Computed values

NbSi₃C₂Ge₂ (Amm2, #38) / PBE / density of states within about 0.2 eV of the Fermi level: 0.331 states/eV per atom
WMoSi₂C₄ (P3m1, #156), biaxial ε∥ = +1%, (0001) plane / LDA / density of states within about 0.2 eV of the Fermi level: 0.371 states/eV per atom